HSE06//r²SCAN+rVV10 gives α-Al2O3(0001) (initially bare) after replacement of 10.2 O/nm² with 2 F per O (A = 1.37 nm² per surface cell) (remark: a rebuilt layer, which a real surface needn't reach) a change in vacuum level on surface modification, aligned to the potential in the slab interior of 3.03 eV.